With a mean-field microkinetic model on RPBE//rev-vdW-DF2 (worse than guessing on published processes), we obtain for thermal ALD of Rh on Rh(111) using (EtCp)Rh(CO)2 followed by H2 (doses: 10 Pa for 2 s then 100 Pa for 10 s, with 5 s purges) (remark: this model missed its lab check; the model has no sink for the precursor's carbon, so any that stays limits growth; unlimited, CVD-like growth from an endless supply of gas, with solid C favoured; may be a numerical spike) a net Rh growth per cycle at 100 °C of 4.0 atoms/nm² and a net Rh growth per cycle at 200 °C of 4.8 atoms/nm².
Calculations on thermal atomic layer deposition of RhSi from [RhCl(PF3)2]2 and then SiH2I2 on the silicon-terminated RhSi(011) surface (MnP structure, b < a < c) (doses: 10 Pa for 2 s then 100 Pa for 10 s, with 5 s purges) with a mean-field microkinetic model on rev-vdW-DF2 (worse than guessing on published processes) (remark: this model missed its lab check; growth from the precursor alone may be false; some by-products' volatility is assumed; saturation is unsure, as dense layers rebuild the surface; no growth of RhSi; that may be false, as this functional puts deposition too far uphill) yield a net Rh growth per cycle at 200 °C of 0.044 atoms/nm² and a net Si growth per cycle at 200 °C of 0.058 atoms/nm².